{"formula": "ordered Pd₂Ge₀.₇₅Si₀.₂₅", "sg": "P6̄m2", "xc": "DFT-PBEsol", "formation energy per atom [eV atom⁻¹]": -0.47}
{"formula": "Mg₅HgO₆", "sg": "P2/m", "xc": "RPBE", "remark": "doubtful: it includes the strain energy of another functional's geometry", "formation energy per atom [eV atom⁻¹]": -2.16}
{"formula": "NaCuCl₂", "sg": "P3m1", "xc": "MACE-MPA-0 (machine-learned potential)", "formation energy per atom [eV atom⁻¹]": -1.13}
{"formula": "Ba₄HfSnTi₂O₁₂", "sg": "Amm2", "xc": "MACE-MPA-0 (machine-learned potential)", "formation energy per atom [eV atom⁻¹]": -3.08}
{"formula": "FeMo₂", "sg": "P3̄m1", "case": "42% unlike-species pairs, P3̄m1 ordering", "xc": "vdW-DF-cx", "formation energy per atom [eV atom⁻¹]": 0.12}
{"formula": "CsRbPb2I6", "sg": "P4/mmm", "xc": "PBE+D3(BJ)", "remark": "doubtful: it includes the strain energy of another functional's geometry", "formation energy per atom [eV atom⁻¹]": -1.23}
{"formula": "Mg₆BSi₂", "sg": "P6̄2m", "xc": "SevenNet-l3i5 (machine-learned potential)", "formation energy per atom [eV atom⁻¹]": 0.07}
{"formula": "HfMo₂N₃", "sg": "P3̄m1", "xc": "DFT-PBEsol", "formation energy per atom [eV atom⁻¹]": -0.91}
{"formula": "GeSb2Se2Te2", "sg": "Imm2", "xc": "DFT-PBE", "remark": "doubtful: it includes the strain energy of another functional's geometry", "formation energy per atom [eV atom⁻¹]": -0.07}
{"formula": "MgCdSn2P4", "sg": "I-4", "xc": "PET-OMat-S+D3(BJ) (machine-learned potential)", "formation energy per atom [eV atom⁻¹]": -0.19}
{"formula": "AlNbO4", "sg": "P-421m", "xc": "BLYP", "remark": "doubtful: it includes the strain energy of another functional's geometry", "formation energy per atom [eV atom⁻¹]": -2.87}
{"formula": "K6Cl5I", "sg": "Cmmm", "xc": "PBE+D3(BJ)", "remark": "doubtful: it includes the strain energy of another functional's geometry", "formation energy per atom [eV atom⁻¹]": -2.02}